First-principles data

We ran RPBE//rev-vdW-DF2 on the reaction cyclo[C(CHCH)CCCHCHCH]* + O* → cyclo[C(CHC)CCCHCHCH]* + OH* on Mo(321) and found that its Ea relative to separately adsorbed reactants is 1.10 eV.